Calculated properties

Compound	System	Method	Remark	Distance from Ti to its nearest bonded N neighbour [Å]	max. Ti-N bond distance [Å]	Interatomic distance of the Ti-P bond (adsorbate to substrate) [Å]	Vertical distance above the highest heavy atom of the adsorbate-free surface [Å]
clean InP(110) slab	Ti atom (in C6H18N3Ti; bonded to 3 N, and to P of the surface) of the adsorbed product of the step Ti(NMe2)4 → Ti(NMe2)3* + NMe2*, coverage 0.68 per nm²	r²SCAN+rVV10	the product may have lower forms	1.86	2.09	2.49	1.7